DFT results

According to GGA-PBEsol, the neutral H interstitial (H_i) in C15 Mo2Hf (cell size N_atoms = 24) has a DOS within ~0.4 eV of EF of 0.550 states/eV per atom.
At the r²SCAN level, Nb substituting for Ta in TaWMoCo9 [R3m] (1 in 4) shows a DOS within ~0.4 eV of EF of 0.831 states/eV per atom.
At the GGA-PBEsol level, Sc substituting for Ir (13-fold site) in Ir3Si [I4/mcm] (1 in 24) shows a DOS within ~0.4 eV of EF of 0.587 states/eV per atom.
At the optPBE-vdW level, a neutral Au vacancy (V_Au) (5-fold site) in intermetallic La2AgAu3Sn4 [#115] (cell size N_atoms = 30) shows a DOS within ~0.4 eV of EF of 0.443 states/eV per atom.
At the r²SCAN level, a neutral Te-on-Bi antisite in BiTeS2O [P4/nmm] (40-atom cell) shows a DOS within ~0.4 eV of EF of 0.167 states/eV per atom.
At the GGA-PBEsol level, a neutral Y vacancy (V_Y) (next to 5 Au and 2 Pt) in intermetallic Y4PtAu3 [#25] (cell size N_atoms = 32) shows a DOS within ~0.4 eV of EF of 0.648 states/eV per atom.
At the r²SCAN level, intermetallic DyAgCu4 [#119] shows a DOS within ~0.4 eV of EF of 0.942 states/eV per atom, a near-EF spin polarization of -49.71 % and a largest on-site spin moment of 4.770 μB.
At the MS0 level, a neutral Zr-on-Pd antisite (site 2 of 2) in ZrPd3 [I4/mmm] (32-atom cell) shows a DOS within ~0.4 eV of EF of 0.415 states/eV per atom.
At the HSE level, Cd substituting for Zn (Cd_Zn) in intermetallic SrAu2Zn2 [#139] (25% Cd doping) shows a DOS within ~0.4 eV of EF of 0.356 states/eV per atom.
According to SG4, a neutral Si vacancy (V_Si) in TaSiTe [#129] (cell size N_atoms = 24) has a DOS within ~0.4 eV of EF of 0.523 states/eV per atom.
According to HISS, Hg substituting for Al (site 1 of 5) in TiAl3 [I4/mmm] (8.33% Hg) has a DOS within ~0.4 eV of EF of 0.316 states/eV per atom.
At the rMS-RPBEl level, V12MoWMn2 [I4/mmm] shows a DOS within ~0.4 eV of EF of 1.227 states/eV per atom.
At the DFT-LDA level, Pb substituting for Sn (site 1 of 2) in Cd3Sn4HgTe8 [C2/m] (1 in 8) shows a DOS within ~0.4 eV of EF of 0.318 states/eV per atom.
At the HSE12 level, K substituting for Sr (K_Sr) in intermetallic Sr2PdGa10 [#139] (1 out of 4) shows a DOS within ~0.4 eV of EF of 0.224 states/eV per atom.
According to r²SCAN, epsilon-tantalum(III) nitride [#189] has a DOS within ~0.4 eV of EF of 0.097 states/eV per atom.
According to r²SCAN, calcium titanium antimonide (CaTiSb2) [#166] has a DOS within ~0.4 eV of EF of 0.403 states/eV per atom.
According to GGA-PBEsol, a neutral Pt vacancy (V_Pt) in barium magnesium platinum silicide (BaMg2PtSi) [#107] (cell size N_atoms = 25) (remark: doubtful: the average over energy may be far from the value at the Fermi level itself, and can even change the other way) has a DOS within ~0.4 eV of EF of 0.439 states/eV per atom.
According to GGA-PBEsol, N substituting for O (N_O) (4-fold site) in lanthanum nickel oxide (La2Ni2O5) [#15] (1 out of 20) (remark: doubtful: the moment doesn't fit the electron count, so bands are partly filled on this k-mesh) has a DOS within ~0.4 eV of EF of 0.301 states/eV per atom, a near-EF spin polarization of -37.40 %, a M_tot per cell of 5.506 μB and a largest on-site spin moment of 0.974 μB.
According to GGA-PBEsol, As substituting for Sn (As_Sn) in intermetallic La9AlSn2 [#123] (1 out of 4) has a DOS within ~0.4 eV of EF of 1.156 states/eV per atom.
According to r²SCAN, neutral antisite Al on the Au sublattice (Al_Au) (12-fold site) in intermetallic Au7Al3 [#186] (cell size N_atoms = 40) has a DOS within ~0.4 eV of EF of 0.280 states/eV per atom.
At the r²SCAN level, hafnium titanium tantalum nitride (Hf2TiTaN) [#123] shows a DOS within ~0.4 eV of EF of 0.650 states/eV per atom.
At the optB86b-vdW level, Te substituting for Se (Te_Se) in cobalt gold selenide (Co2AuSe4) [#141] (1 out of 16) shows a DOS within ~0.4 eV of EF of 0.450 states/eV per atom.
According to HSE12s, Au substituting for Pt (Au_Pt) in intermetallic Hf5Co2Pt [#69] (1 out of 4) has a DOS within ~0.4 eV of EF of 0.811 states/eV per atom.
According to HSE, neutral antisite Ca on the Ge sublattice (Ca_Ge) (3-fold site) in calcium zinc germanide (CaZnGe) [#157] (cell size N_atoms = 27) has a DOS within ~0.4 eV of EF of 0.206 states/eV per atom.
At the N12 level, calcium cobalt oxide (Ca2Co3O8) [#12] shows a DOS within ~0.4 eV of EF of 0.491 states/eV per atom, a near-EF spin polarization of -66.15 % and a largest on-site spin moment of 0.635 μB.
At the rev-vdW-DF2 level, Si substituting for In (Si_In) (8-fold site) in intermetallic Sr3Mg2In9 [#12] (1 out of 18) shows a DOS within ~0.4 eV of EF of 0.395 states/eV per atom.
According to HISS, RuIr2NiAl4 [P4mm] has a DOS within ~0.4 eV of EF of 0.148 states/eV per atom.
According to SCAN, intermetallic NiCo3 [#221] has a DOS within ~0.4 eV of EF of 0.780 states/eV per atom, a near-EF spin polarization of -67.21 % and a largest on-site spin moment of 1.937 μB.
According to HSE, Cd substituting for Ag (Cd_Ag) (site 3 of 3) in intermetallic CoAg [#164] (16.7% Cd doping) has a DOS within ~0.4 eV of EF of 0.292 states/eV per atom, a near-EF spin polarization of -20.26 %, a M_tot per cell of 12.43 μB and a largest on-site spin moment of 2.302 μB.
At the WC level, Hf substituting for Sc in ScPdNiGa [F-43m] (1 in 8) shows a DOS within ~0.4 eV of EF of 0.590 states/eV per atom.
According to r2SCAN+SOC, a neutral Sr vacancy (next to 5 Ga and 3 Ir) in Sr2IrGa2 [C2/m] (30-atom cell) has a DOS within ~0.4 eV of EF of 0.635 states/eV per atom.
At the WC level, NbMoO4 [I-4m2] shows a DOS within ~0.4 eV of EF of 0.275 states/eV per atom.